Computed values

Crystal, Symmetry, Case, Method, Remark, Result
CrIr3, "Pm-3m, no. 221", -, GGA-PBEsol, "doubtful: the average over energy may be far from the value at the Fermi level itself, and can even change the other way", N(E) within ~0.4 eV of EF 0.756 states/eV per atom; spin polarization near EF 36.02 %
full-Heusler HfNi2Sn, Fm-3m, "Ta substituting for Hf, 1 in 8", HSE12, -, N(E) within ~0.4 eV of EF 0.254 states/eV per atom
NiCu7, P2/m, -, HSE, -, N(E) within ~0.4 eV of EF 0.266 states/eV per atom
HfTaNb4N6, P-6m2, "C substituting for N (next to 3 Nb and 3 Ta), 1 in 24", r²SCAN, -, N(E) within ~0.4 eV of EF 0.261 states/eV per atom
Co2FeSi, "Fm-3m, no. 225", "antimony-for-cobalt substitution, 1 in 16", N12, -, N(E) within ~0.4 eV of EF 1.237 states/eV per atom; spin polarization near EF -67.66 %; maximum atom-resolved spin moment 2.611 Bohr magnetons
delta-Pd2Al3, "P-3m1, no. 164", -, vdW-DF-cx, -, N(E) within ~0.4 eV of EF 0.239 states/eV per atom
Ba2AuIn3Al4, "P-4m2, no. 115", "silicon-for-indium substitution (4-fold site), 16.7% Si", vdW-DF3-opt1, doubtful, N(E) within ~0.4 eV of EF 0.341 states/eV per atom
Sr3Cu2O7, "I4/mmm, no. 139", -, rev-vdW-DF2, -, N(E) within ~0.4 eV of EF 0.532 states/eV per atom
Zn2In3, "P63/mmc, no. 194", "mercury-for-indium substitution (10-fold site), 1 in 18", r²SCAN, -, N(E) within ~0.4 eV of EF 0.352 states/eV per atom
L12 TiPd3, "Pm-3m, no. 221", "tantalum-for-titanium substitution, 1 in 8", WC, doubtful, N(E) within ~0.4 eV of EF 1.105 states/eV per atom
Sr3Nb4O12, Im-3, "Hf substituting for Nb, 1 in 8", DFT-LDA, -, N(E) within ~0.4 eV of EF 0.164 states/eV per atom
ZrMnP, Pnma, "Hf substituting for Zr, 25% Hf", r²SCAN, -, N(E) within ~0.4 eV of EF 0.402 states/eV per atom; spin polarization near EF -7.44 %; net μ_spin per cell 8.672 Bohr magnetons; maximum atom-resolved spin moment 2.616 Bohr magnetons
Zr3Al2O, "P4132, no. 213", "chlorine-for-oxygen substitution, 1 in 4", BLYP, -, N(E) within ~0.4 eV of EF 0.480 states/eV per atom
ScMn3Ni8, "P3m1, no. 156", "iron-for-manganese substitution (next to 3 Mn, 12 Ni and 1 Sc), 1 in 9", r²SCAN, -, N(E) within ~0.4 eV of EF 0.799 states/eV per atom; spin polarization near EF -51.45 %; net μ_spin per cell 47 Bohr magnetons; maximum atom-resolved spin moment 4.012 Bohr magnetons
Ca2Pd3Ga, "R-3m, no. 166", "tantalum-for-calcium substitution, 12.5% Ta", HSE, -, N(E) within ~0.4 eV of EF 0.376 states/eV per atom
RuRhAl12, Amm2, "neutral Al vacancy (next to 9 Al and 2 Ru), 28-atom cell", GGA-PBEsol, -, N(E) within ~0.4 eV of EF 0.301 states/eV per atom